According to r²SCAN, ScHf3Zr4N8 (R-3m) has an electrons per atom (filled shells, N 2p) of 4.2 and a band centre from the Fermi level (filled shells, N 2p) of -5.40 eV.

At the r²SCAN+U level, Ag2MnHCl6 (Pnnm, No. 58) shows an other spins edge below the valence band top of 0.10 eV and an other spins edge above the conduction band bottom of 2.55 eV.

At the r²SCAN level, Hf4FeAl (P4/mcc, No. 124) shows a mean Bader basin volume (Hf) of 18.6 Å³, a mean Bader basin volume (Fe) of 19.9 Å³ and a mean Bader basin volume (Al) of 22.5 Å³.

According to r²SCAN, Mg2Co3Ni (R-3m, No. 166) has an interband ε2 (0.5 eV) of 97, an interband ε2 (0.75 eV) of 51, an interband ε2 (1 eV) of 31, an interband ε2 (1.25 eV) of 28, an interband ε2 (1.5 eV) of 21 and an interband ε2 (2 eV) of 15.

According to r²SCAN, ScHfBi (I4/mmm, No. 139) has a states at the Fermi level of 0.95 per eV per atom.

According to r²SCAN, LaYCo4B4 (P4/mmm) has a states at the Fermi level per eV per atom of its element (La 5d) of 0.59, a states at the Fermi level per eV per atom of its element (La 4f) of 0.11, a states at the Fermi level per eV per atom of its element (Y 4d) of 0.46, a states at the Fermi level per eV per atom of its element (Co 3d) of 0.44 and a states at the Fermi level per eV per atom of its element (B 2p) of 0.17.

At the r²SCAN+U level, CuZnW2O8 (P1, No. 1) shows a mean spins with what they induce (Cu) of 1 μB.

According to r²SCAN+rVV10, AgAl5Po8 (C2) has a nearest neighbours (Al–Po) of 2.67 Å and a nearest neighbours (Ag–Po) of 2.83 Å.

According to HSE, Cs2BaCd2S4 (C2/m, No. 12) has a calculated least direct gap of 2.87 eV and a calculated band gap with spin-orbit coupling of 2.83 eV.

According to r²SCAN+U, BaLaFe2O6 (P4/mmm) has a quadrupole coupling size (La) of 5.69 MHz and a highest NQR line (La) of 1.22 MHz.

According to HSE, LiTiBr4 (P2/m) has a sizes of the largest moments within atomic spheres (Ti) of 0.85 μB.

At the r²SCAN level, AgAu3Ga2 (C2/c) shows a volume of 17.9 Å³/atom.

At the r²SCAN level, La2CuAl3 (P63/mmc) shows an electrons per atom (filled shells, La 5d) of 2.5, a band centre from the Fermi level (filled shells, La 5d) of -2.00 eV, an electrons per atom (filled shells, La 4f) of 0.2, a band centre from the Fermi level (filled shells, La 4f) of -1.32 eV, an electrons per atom (filled shells, Cu 3d) of 9.7 and a band centre from the Fermi level (filled shells, Cu 3d) of -3.10 eV.

At the r²SCAN level, TiCr2Mn3 (P4/mmm, No. 123) shows a states at the Fermi level per eV per atom of its element (Ti 3d) of 0.87, a states at the Fermi level per eV per atom of its element (Cr 3d) of 0.58 and a states at the Fermi level per eV per atom of its element (Mn 3d) of 0.38.

At the r²SCAN level, RbCN5O3 (P21/c) shows a mean Bader basin volume (Rb) of 27.5 Å³, a mean Bader basin volume (C) of 5.4 Å³, a mean Bader basin volume (N) of 11.4 Å³ and a mean Bader basin volume (O) of 16.0 Å³.

According to r²SCAN+U, Mn2O(PO4) (C2/c, No. 15) has an elastic constant (C44) of 73.2 GPa, an elastic constant (C55) of 75.7 GPa, an elastic constant (C66) of 72.5 GPa, an elastic constant (C15) of -18.6 GPa, an elastic constant (C25) of -0.4 GPa and an elastic constant (C35) of -25.0 GPa.